Calculated properties

half-Heusler BiPtLu by DFT-PBE => E_f -0.96 eV per atom
ScHo₃S₆ (space group No. 146) by r2SCAN+rVV10 => E_f -2.34 eV per atom
OsRe (space group No. 187) by DFT-PBE => E_f -0.08 eV per atom
BaMnO2 (space group P21/c) by r2SCAN+U => E_f -2.38 eV per atom